When a (010) slab of Ir<sub>2</sub>MnTe<sub>6</sub> (ca. 8 Å thick, in the ordered crystal's own setting, outermost Ir sites occupied by Nb) is calculated with DFT-PBEsol, the mean nearest-neighbor separation is 2.609 Å, the z<sub>max</sub> − z<sub>min</sub> of the atomic positions is 7.218 Å and the substituent–host nearest-neighbor distance in the film is 2.627 Å.
When the (11-20) face of TiMnSb (P6<sub>3</sub>/mmc, #194) (film 9.0 angstroms in thickness) is calculated with DFT-PBEsol (remark: doubtful), the mean nearest-neighbor separation is 2.627 Å, the slab thickness between the outermost nuclei is 7.269 Å and the closest atom–atom distance is 2.538 Å.
When the (100) surface of CsTiSeS2 (P-1) (5.4 Å film) is calculated with DFT-HSE06, the mean nearest-neighbor separation is 2.494 Å, the slab thickness between the outermost nuclei is 3.192 Å and the closest atom–atom distance is 2.137 Å.
When the (110) surface of Au5Cu4Ge (P4/mmm) (6.6 Å film) is calculated with DFT-r2SCAN, the mean nearest-neighbor separation is 2.644 Å, the slab thickness between the outermost nuclei is 4.622 Å and the closest atom–atom distance is 2.585 Å.
We ran DFT-PBEsol on a (010) film of MgNi5 (about 11 Å thick, with Pt for the outermost Ni) and found that its mean nearest-neighbor separation is 2.479 Å, its z<sub>max</sub> − z<sub>min</sub> of the atomic positions is 9.632 Å and its substituent–host nearest-neighbor distance in the film is 2.604 Å.
When the (11-20) face of Sr<sub>2</sub>CuSi (R3m, #160) (film 4.2 angstroms in thickness) is calculated with DFT-r2SCAN, the mean nearest-neighbor separation is 2.634 Å, the slab thickness between the outermost nuclei is 2.209 Å and the closest atom–atom distance is 2.296 Å.
We ran DFT-r2SCAN on the (110) face of Ba<sub>5</sub>AuAg<sub>4</sub> (P4/mmm, #123) (film 5.6 angstroms in thickness) and found that its mean nearest-neighbor separation is 3.240 Å, its slab thickness between the outermost nuclei is 3.196 Å and its closest atom–atom distance is 3.203 Å.
When the (110) surface of CoPt3 (Pmmm) (8.8 Å film) is calculated with DFT-r2SCAN, the mean nearest-neighbor separation is 2.655 Å, the slab thickness between the outermost nuclei is 6.759 Å and the closest atom–atom distance is 2.590 Å.
When the (0001) face of V<sub>2</sub>WMo<sub>2</sub> (R-3m, #166) (film 17.7 angstroms in thickness) is calculated with DFT-r2SCAN, the mean nearest-neighbor separation is 2.563 Å, the slab thickness between the outermost nuclei is 16.38 Å and the closest atom–atom distance is 2.354 Å.
When the (001) face of LaPd<sub>4</sub>Sn<sub>2</sub> (P4<sub>2</sub>/mnm, #136) (film 4.2 angstroms in thickness) is calculated with DFT-r2SCAN, the mean nearest-neighbor separation is 2.666 Å, the slab thickness between the outermost nuclei is 3.153 Å and the closest atom–atom distance is 2.619 Å.
When a two-dimensional (2D) nanosheet of PdSeS (P3m1, #156) (2 monolayers) is calculated with r²SCAN+D3(BJ), the mean nearest-neighbor separation is 2.437 Å, the z<sub>max</sub> − z<sub>min</sub> of the atomic positions is 7.516 Å and the mean interlayer distance is 4.939 Å.
We ran DFT-r2SCAN on the (11-20) face of In<sub>2</sub>Ga<sub>2</sub>N<sub>3</sub>As (R3m, #160) (film 8.9 angstroms in thickness) and found that its mean nearest-neighbor separation is 2.025 Å, its slab thickness between the outermost nuclei is 8.629 Å and its closest atom–atom distance is 1.843 Å.
When a (0001) slab of Ni<sub>2</sub>Sn<sub>3</sub> (thickness ≈ 11 Å, Au substituted for the outermost Ni) is calculated with DFT-PBEsol, the mean nearest-neighbor separation is 2.528 Å, the z<sub>max</sub> − z<sub>min</sub> of the atomic positions is 10.65 Å and the substituent–host nearest-neighbor distance in the film is 2.560 Å.
We ran DFT-r2SCAN on the (110) surface of Nb5Mo3 (P4/mmm) (9.1 Å film) and found that its mean nearest-neighbor separation is 2.690 Å, its slab thickness between the outermost nuclei is 6.728 Å and its closest atom–atom distance is 2.679 Å.
When the (101) face of ordered CoIn<sub>0.2</sub>Al<sub>0.8</sub> (P4/mmm, #123) (film 8.4 angstroms in thickness) is calculated with DFT-r2SCAN, the mean nearest-neighbor separation is 2.445 Å, the slab thickness between the outermost nuclei is 7.759 Å and the closest atom–atom distance is 2.361 Å.
When the (001) face of TaRu<sub>2</sub> (I4<sub>1</sub>/amd, #141) (film 18.0 angstroms in thickness) is calculated with DFT-r2SCAN, the mean nearest-neighbor separation is 2.674 Å, the slab thickness between the outermost nuclei is 16.09 Å and the closest atom–atom distance is 2.620 Å.
When the (001) face of Pt<sub>2</sub>Cu<sub>5</sub> (C2/c, #15) (film 10.2 angstroms in thickness) is calculated with DFT-r2SCAN, the mean nearest-neighbor separation is 2.517 Å, the slab thickness between the outermost nuclei is 9.426 Å and the closest atom–atom distance is 2.484 Å.
We ran r²SCAN+rVV10 on a two-dimensional (2D) nanosheet of NiBi<sub>2</sub>F<sub>8</sub> (C2/m, #12) (1-layer-thick film) (remark: not the ground state) and found that its mean nearest-neighbor separation is 2.150 Å, its z<sub>max</sub> − z<sub>min</sub> of the atomic positions is 2.798 Å, its lattice parameter a is 3.477 Å and its unit-cell edge length b is 19.23 Å.
We ran DFT-r2SCAN on the (101) face of Mg<sub>2</sub>Pt<sub>4</sub>Pd<sub>2</sub>B (I4/mmm, #139) (film 4.6 angstroms in thickness) and found that its mean nearest-neighbor separation is 2.240 Å, its slab thickness between the outermost nuclei is 2.598 Å and its closest atom–atom distance is 2.086 Å.
When the (10-10) face of LiGaPb<sub>2</sub>O<sub>6</sub> (P-31m, #162) (film 4.7 angstroms in thickness) is calculated with DFT-r2SCAN, the mean nearest-neighbor separation is 1.976 Å, the slab thickness between the outermost nuclei is 3.122 Å and the closest atom–atom distance is 1.887 Å.
We ran DFT-r2SCAN on the (100) surface of Pd3Ni7 (C2/m) (12.7 Å film) and found that its mean nearest-neighbor separation is 2.504 Å, its slab thickness between the outermost nuclei is 11.51 Å and its closest atom–atom distance is 2.436 Å.
When the (110) face of Ho<sub>2</sub>PdZn (P4/mmm, #123) (film 5.0 angstroms in thickness) is calculated with DFT-PBEsol, the mean nearest-neighbor separation is 2.835 Å, the slab thickness between the outermost nuclei is 2.627 Å and the closest atom–atom distance is 2.807 Å.
We ran DFT-r2SCAN on the (001) surface of FeCo4Ni4 (I4/mmm) (5.2 Å film) and found that its mean nearest-neighbor separation is 2.440 Å, its slab thickness between the outermost nuclei is 3.608 Å and its closest atom–atom distance is 2.431 Å.
We ran DFT-r2SCAN on the (100) surface of CaScSe2 (P4/nmm) (7.9 Å film) and found that its mean nearest-neighbor separation is 2.722 Å, its slab thickness between the outermost nuclei is 6.341 Å and its closest atom–atom distance is 2.613 Å.
When the (001) face of La<sub>2</sub>GaN<sub>3</sub> (C2/c, #15) (film 17.8 angstroms in thickness) is calculated with DFT-HSE06, the mean nearest-neighbor separation is 2.101 Å, the slab thickness between the outermost nuclei is 16.82 Å and the closest atom–atom distance is 1.901 Å.
We ran r²SCAN+rVV10 on a two-dimensional (2D) nanosheet of CoSBr (C2/m, #12) (1-layer-thick film) and found that its mean nearest-neighbor separation is 2.280 Å, its z<sub>max</sub> − z<sub>min</sub> of the atomic positions is 2.868 Å, its lattice parameter a is 3.322 Å and its unit-cell edge length b is 5.973 Å.
When the (001) surface of GdScO3 (P21/m) (12.0 Å film) is calculated with DFT-PBEsol, the mean nearest-neighbor separation is 2.078 Å, the slab thickness between the outermost nuclei is 10.23 Å and the closest atom–atom distance is 1.974 Å.
When the (11-20) face of RbAu<sub>3</sub>Si (R3m, #160) (film 10.2 angstroms in thickness) is calculated with DFT-PBEsol, the mean nearest-neighbor separation is 2.582 Å, the slab thickness between the outermost nuclei is 10.46 Å and the closest atom–atom distance is 2.337 Å.
We ran DFT-r2SCAN on the (100) face of HfNiSi<sub>2</sub> (P4/nmm, #129) (film 11.0 angstroms in thickness) and found that its mean nearest-neighbor separation is 2.423 Å, its slab thickness between the outermost nuclei is 9.506 Å and its closest atom–atom distance is 2.174 Å.
When the (010) face of GaAlAsSb (Pmc2<sub>1</sub>, #26) (film 21.6 angstroms in thickness) is calculated with DFT-HSE06, the mean nearest-neighbor separation is 2.516 Å, the slab thickness between the outermost nuclei is 19.82 Å and the closest atom–atom distance is 2.463 Å.
When the (100) face of alpha-TeO<sub>2</sub> (film 12.1 angstroms in thickness) is calculated with DFT-HSE06, the mean nearest-neighbor separation is 1.855 Å, the slab thickness between the outermost nuclei is 11.54 Å and the closest atom–atom distance is 1.791 Å.
When the (001) face of TiCo (Cmcm, #63) (film 7.9 angstroms in thickness) is calculated with DFT-r2SCAN, the mean nearest-neighbor separation is 2.412 Å, the slab thickness between the outermost nuclei is 6.220 Å and the closest atom–atom distance is 2.354 Å.